First-principles data

## amorphous GaZnO_x (Ga/Zn = 1/1), Zn atom (bonded to 4 O; 3.98 Å from the defect) at an O vacancy holding one H (charge +1; as H on metal; the missing O was bonded to 1 Ga and 3 Zn; nearest metals Zn at 1.9 Å, Zn at 1.9 Å, Ga at 2.0 Å, Zn at 2.4 Å and Zn at 3.7 Å)
HSE06 on r²SCAN geometries results
remark: such values missed their lab check; a learned potential made the glass
electric quadrupole interaction constant C_Q(⁶⁷Zn): 23.9 MHz

## amorphous Ga-Zn oxide (Ga:Zn = 1:5), Zn atom (bonded to 4 O at 1.94 to 2.15 Å), defect-free, quenched sample 3
r²SCAN with semicore states results
remark: such values missed their lab check; a learned potential made the glass
electric quadrupole interaction constant C_Q(⁶⁷Zn): 16.9 MHz

## amorphous oxide with a metal composition of In:Ga:Zn = 5:1:6, Zn atom (neighbours O at 1.94, 1.98 and 2.03 Å; H at 1.64 Å; nearest metal Zn at 2.87 Å; 1.64 Å from the defect) at an O vacancy holding one H (charge +1; as H on metal; the missing O was bonded to 1 In and 2 Zn; nearest metals Zn at 1.9 Å, Zn at 2.0 Å, In at 2.3 Å, Zn at 2.8 Å and Zn at 3.1 Å)
HSE06 on r²SCAN geometries results
remark: such values missed their lab check; a learned potential made the glass; includes a lasting rearrangement of the glass
electric quadrupole interaction constant C_Q(⁶⁷Zn): 10.7 MHz
η<sub>Q</sub>: 0.87

## amorphous InZnO_x (In/Zn = 1/1), Zn atom (bonded to 4 O at 1.88 to 2.18 Å), quenched sample no. 6, free of defects
LAK on r²SCAN geometries results
remark: such values missed their lab check; a learned potential made the glass
electric quadrupole interaction constant C_Q(⁶⁷Zn): 35.1 MHz

## amorphous In-Zn oxide (In:Zn = 1:2), Zn atom (bonded to 4 O; 3.68 Å from the defect) at an O vacancy holding two H (charge 0; as two H on metals; the missing O was bonded to 2 In and 1 Zn; nearest metals Zn at 1.8 Å, In at 1.9 Å, In at 2.4 Å, In at 3.1 Å and Zn at 3.6 Å)
LAK on r²SCAN geometries results
remark: such values missed their lab check; a learned potential made the glass
electric quadrupole interaction constant C_Q(⁶⁷Zn): 19.5 MHz

## amorphous InZnO_x (In/Zn = 2/1), Zn atom (bonded to 4 O at 1.87 to 2.14 Å), quenched sample no. 3, free of defects
LAK on r²SCAN geometries results
remark: such values missed their lab check; a learned potential made the glass
electric quadrupole interaction constant C_Q(⁶⁷Zn): 28.6 MHz

## amorphous GaZnO_x (Ga/Zn = 2/1), Zn atom (bonded to 3 O; 3.89 Å from the defect) at an O vacancy holding two H (charge +2; as one H on metal and a hydroxyl; the missing O was bonded to 2 Ga and 1 Zn; nearest metals Ga at 1.8 Å, Ga at 1.9 Å, Zn at 3.2 Å, Ga at 3.4 Å and Ga at 3.5 Å)
HSE06 on r²SCAN geometries results
remark: such values missed their lab check; a learned potential made the glass
electric quadrupole interaction constant C_Q(⁶⁷Zn): 44.4 MHz

## InGaZnO<sub>4</sub> in the amorphous state, Zn atom (bonded to 5 O; 3.39 Å from the defect) at an O vacancy (charge +2; the missing O was bonded to 1 In and 2 Zn; nearest metals Zn at 2.0 Å, In at 2.2 Å, Zn at 2.4 Å, Ga at 2.7 Å and Ga at 2.7 Å)
LAK on r²SCAN geometries results
remark: such values missed their lab check; a learned potential made the glass
electric quadrupole interaction constant C_Q(⁶⁷Zn): 20.2 MHz